surface reaction BH3_ads → BH2_ads + H_ads on Rh(211) with 10.3 × 10¹⁴ cm⁻² of preadsorbed B, lateral cell area: 1.07 nm² by RPBE//rev-vdW-DF2 (remark: not checked against measurements) → reaction energy (each species adsorbed separately) -0.43 eV